Calculated properties

When Dy₃FeSi₂ (dysprosium iron silicide) (space group Pnma, no. 62) is calculated with PBEsol+DMFT at 600 K with a fixed double counting, paramagnetic (remark: 4f levels left out; 4f moments left out), the gap in the paramagnetic DMFT spectral function is 0.0 eV, the DMFT mass enhancement is 1.42, the DMFT electronic specific heat coefficient per formula unit is 26.4 mJ/(mol K²), the instantaneous local moment (DFT+DMFT) is 1.972 μ_B and the long-lived local magnetic moment (DMFT) is 0.88 μ_B.
When intermetallic Mn₃Co₃Ga₂ (space group Pmmm, no. 47) is calculated with r2SCAN+DMFT at 600 K with a fixed double counting, paramagnetic, the gap in the paramagnetic DMFT spectral function is 0.0 eV, the maximum DMFT instantaneous local moment √⟨m_z²⟩ is 3.40 μ_B and the DMFT long-time local moment along one axis in the paramagnetic state, maximum over sites is 3.14 μ_B.
When TaMn2B4 (space group Immm) (u: 5.8, j: 0.64, double counting: fixed, bands: pbesol, kelvin: 510) is calculated with PBEsol+DMFT at 510 K with U = 5.8 eV, J = 0.64 eV and a fixed double counting, paramagnetic, the gap in the paramagnetic DMFT spectral function is 0.0 eV, the DMFT mass enhancement is 3.37, the DMFT electronic specific heat coefficient per formula unit is 83.3 mJ/(mol K²), the DMFT long-time local moment along one axis in the paramagnetic state, maximum over sites is 1.31 μ_B and the maximum DMFT instantaneous local moment √⟨m_z²⟩ is 2.23 μ_B.
We ran PBEsol+DMFT at 600 K with a fixed double counting, paramagnetic on MgMnGe (magnesium manganese germanide) (space group P4/nmm, no. 129) and found that its gap in the paramagnetic DMFT spectral function is 0.0 eV, its maximum DMFT instantaneous local moment √⟨m_z²⟩ is 3.27 μ_B and its DMFT long-time local moment along one axis in the paramagnetic state, maximum over sites is 2.99 μ_B.